anatase (TiO2), substitutional Ni impurity at the Ti site, charge +2, spin 1, about C2 symmetry, nucleus: Ni with 6 O at 1.84 to 1.86 Å, part of the defect, 1.84 Å from the atom with the most spin; HSE (remark: not checked against measurements; a lower, rearranged state exists); NQCC of ⁶¹Ni: -14.9 MHz; EFG asymmetry parameter η: 0.21